Crystal; Symmetry; System; Theory; Result
CTi2; P-3m1, no. 164; -; HSE06 hybrid DFT; volume per atom 13.1 Å³/atom
Ti4Mo; R-3m; -; r2SCAN meta-GGA; volume per atom 16.7 Å³/atom
PdSnF6; R-3, no. 148; +1.5% biaxial strain in the (0001) plane; DFT (PBEsol); minimum optical phonon frequency ω_min at the Γ point (imaginary modes negative) 46.28 cm-1
germanium disulphide; P2_1/c, no. 14; on the lattice of SiS2; rVV10; minimum optical phonon frequency ω_min at the Γ point (imaginary modes negative) 61.25 cm-1
ordered AlAs0.4Sb0.6; R3m, no. 160; -; r2SCAN meta-GGA; effective mass of electrons 0.19 m0
Ca2ThS4; Cmmm, no. 65; -3% uniaxial strain along [001]; r2SCAN+D3(BJ)-ATM; "minimum optical phonon frequency ω_min at the Γ point (imaginary modes negative) 63.08 cm-1; average high-frequency dielectric constant 4.595; zero-frequency electronic refractive index (directional average) 2.144"
Ca2Sn3Al; Cm, no. 8; on the lattice of Ca2Ga3Al; MACE-MPA-0 (machine-learned potential); minimum optical phonon frequency ω_min at the Γ point (imaginary modes negative) 41.54 cm-1
Sc2Bi3Sb3S12; R3, no. 146; -; DFT (PBEsol); effective mass of electrons 0.62 m0